First-principles data

Tl3Fe2Cl9 (P63/mmc) / r²SCAN+U+rVV10 / largest atomic magnetic moment 3.99 μ_B / magnetization 0.00 T / energy of the lowest non-ferromagnetic order relative to the ferromagnetic state -9 meV per magnetic atom
orthorhombic CoVAs (Pnma, No. 62) / PBE / largest atomic magnetic moment 1.02 μ_B / magnetization 0.00 T / abs((N_↑ − N_↓)/(N_↑ + N_↓)) at EF 0.0 % / energy of the lowest non-ferromagnetic order relative to the ferromagnetic state -13 meV per magnetic atom
monoclinic FeNiLa2O6 (P21/c, No. 14) / r²SCAN+U / largest atomic magnetic moment 3.73 μ_B / magnetization 0.59 T / abs((N_↑ − N_↓)/(N_↑ + N_↓)) at EF 100 % / energy of the lowest non-ferromagnetic order relative to the ferromagnetic state 13 meV per magnetic atom
monoclinic Ni2MgSe4 (C2/m, No. 12) / r²SCAN+rVV10 (remark: the magnetic order is undecided) / largest atomic magnetic moment 0.88 μ_B / magnetization 0.17 T / abs((N_↑ − N_↓)/(N_↑ + N_↓)) at EF 100 % / energy of the lowest non-ferromagnetic order relative to the ferromagnetic state 2.7 meV per magnetic atom
monoclinic MnTl3Br5 (C2/m, No. 12) / r²SCAN+U+rVV10 / largest atomic magnetic moment 4.57 μ_B / magnetization 0.00 T / energy of the lowest non-ferromagnetic order relative to the ferromagnetic state -4 meV per magnetic atom
Ag2Fe3O2F7 (Ima2) / r²SCAN+U / largest atomic magnetic moment 3.88 μ_B / magnetization 0.00 T / energy of the lowest non-ferromagnetic order relative to the ferromagnetic state -210 meV per magnetic atom
tetragonal Fe2Mn5O4S4 (I-4m2, No. 119) / r²SCAN / largest atomic magnetic moment 4.13 μ_B / magnetization 0.24 T / energy of the lowest non-ferromagnetic order relative to the ferromagnetic state -372 meV per magnetic atom
YbIG (Fe5Yb3O12) / r²SCAN+U (remark: the magnetic order is undecided) / largest atomic magnetic moment 3.97 μ_B / magnetization 0.10 T / energy of the lowest non-ferromagnetic order relative to the ferromagnetic state -124 meV per magnetic atom; vs expt.: saturation magnetisation 0.163 T (garnet, 298 K)
orthorhombic Mn3Ba2As4 (Imm2, No. 44) / r²SCAN / largest atomic magnetic moment 3.95 μ_B / magnetization 0.00 T / energy of the lowest non-ferromagnetic order relative to the ferromagnetic state -445 meV per magnetic atom
rhombohedral OsMgLaPbO6 (R3, No. 146) / r²SCAN / largest atomic magnetic moment 1.31 μ_B / magnetization 0.00 T / energy of the lowest non-ferromagnetic order relative to the ferromagnetic state -30.4 meV per magnetic atom
TiZn2 (P63/mmc) / PBE / largest atomic magnetic moment 0.93 μ_B / magnetization 0.31 T / abs((N_↑ − N_↓)/(N_↑ + N_↓)) at EF 20 % / energy of the lowest non-ferromagnetic order relative to the ferromagnetic state 27 meV per magnetic atom
monoclinic CoNiS4 (P21/c, No. 14) / r²SCAN / largest atomic magnetic moment 1.32 μ_B / abs((N_↑ − N_↓)/(N_↑ + N_↓)) at EF 100 %
cubic NiTlCsF6 (F-43m, No. 216) / r²SCAN+U / largest atomic magnetic moment 1.75 μ_B / magnetization 0.00 T / energy of the lowest non-ferromagnetic order relative to the ferromagnetic state -13 meV per magnetic atom
tetragonal GaFe3Mn6 (I41md, No. 109) / r²SCAN / largest atomic magnetic moment 3.76 μ_B / magnetization 0.00 T / abs((N_↑ − N_↓)/(N_↑ + N_↓)) at EF 0.0 % / energy of the lowest non-ferromagnetic order relative to the ferromagnetic state -132 meV per magnetic atom
triclinic AlFe2Sc4Si3 (P-1, No. 2) / r²SCAN / largest atomic magnetic moment 2.11 μ_B / magnetization 0.00 T / abs((N_↑ − N_↓)/(N_↑ + N_↓)) at EF 2 % / energy of the lowest non-ferromagnetic order relative to the ferromagnetic state -42 meV per magnetic atom
monoclinic Cu3SrBa2O6 (C2/m, No. 12) / HSE06 / largest atomic magnetic moment 0.64 μ_B / magnetization 0.00 T / energy of the lowest non-ferromagnetic order relative to the ferromagnetic state -978 meV per magnetic atom